| formula | symmetry | functional | result |
|---|---|---|---|
| Li₇Ga₉S₁₆ | P1 | r2SCAN+rVV10 | magnetic moment 0.0 μB/atom |
| GdNi₃ | R3̄m | DFT-r2SCAN | enthalpy of formation -0.3 eV per atom |